DFT results

Calculations on Ag2Cl6PbSr (R-3) (uniaxial strain ε = +0.75% along [1-100]) with MN12-SX yield a calculated direct gap Eg,dir of 4.762 eV.
Calculations on NbTa2W (F-43m) with PET-OMAD-S (machine-learned potential) yield a polycrystalline longitudinal sound velocity of 3.891 km/s, a transverse elastic wave velocity in the polycrystal of 1.445 km/s and a θD from the mean sound velocity of 189.8 K.
Calculations on Ca2LaNbO6 (I4/m) with MACE-MPA-0 (machine-learned potential) (remark: without LO-TO splitting) yield an ω_max(Γ) of 776 1/cm.
With DFT-r2SCAN, we obtain for ScBiS2 (P1) (remark: without LO-TO splitting) an ω_max(Γ) of 333 1/cm.
With MS0, we obtain for YScIn2N4 (I-4m2) (+4.5% biaxial strain in the (001) plane) an elastic strain energy of 35.90 meV/atom and an average in-plane stress (σxx + σyy)/2 (tensile > 0) of 9.612 GPa.
Calculations on BaPtZn3 (I4mm) with DFT-HSE06 yield a cell volume per atom of 22 Å³ per atom.
Calculations on Ba2GaO6Ta (Fm-3m) with BLYP (remark: doubtful: it includes the strain energy of another functional's geometry) yield an enthalpy of formation of -2.8 eV atom⁻¹.
Calculations on MgHgO2 (Pmmn) with DFT-PBEsol yield an enthalpy of formation of -1.5 eV atom⁻¹.
Calculations on AlGaPoSe4 (I-4) with DSH yield a calculated direct gap Eg,dir of 2.822 eV.
Calculations on OsV2 (P-3m1) with PET-OMat-S (machine-learned potential) yield a lowest zone-center optical phonon frequency (negative if imaginary) of 157.0 1/cm.
With DFT-PBEsol, we obtain for AgK2O2Rb (I4/mmm) a lowest zone-center optical phonon frequency (negative if imaginary) of 58.38 1/cm, a κl,avg (300 K) of 1.404 W/(m·K), a lattice thermal conductivity perpendicular to the c axis at room temperature of 1.247 W/(m·K), a lattice thermal conductivity parallel to c (300 K) of 1.716 W/(m·K), an average lattice thermal conductivity of the isotopically pure crystal at room temperature of 1.409 W/(m·K) and an average high-frequency dielectric constant of 3.506.
Calculations on Cl6RbSrTl (P312) (in the CsSrTlCl6 lattice) with DFT-r2SCAN yield a lowest zone-center optical phonon frequency (negative if imaginary) of 29.44 1/cm, an average high-frequency dielectric constant of 2.465, a static refractive index n(0) averaged over directions of 1.570 and an extraordinary minus ordinary refractive index of -0.091.